At the HSE06 (relaxed in HSE06) level, interstitial O in amorphous InGaZnO4 (cooled at 270 K/ps) (at a site where it rests at charge 0 as a peroxide ion, with O bonded to Ga at 2.10 Å, In at 2.19 Å, Ga at 2.28 Å, and O bonded to In at 2.22 Å, In at 2.24 Å) (remark: a learned potential made the glass; not checked against measurements, and a related check on crystals missed; one site in one model; includes a lasting rearrangement of the glass) shows a (0/1-) defect level below the bottom of the conduction band of 1.00 eV, a (1-/2-) defect level below the bottom of the conduction band of 1.36 eV, a (0/2-) defect level above the top of the valence band of 1.48 eV, a (0/1-) defect level above the top of the valence band of 1.66 eV and a (1-/2-) defect level above the top of the valence band of 1.30 eV.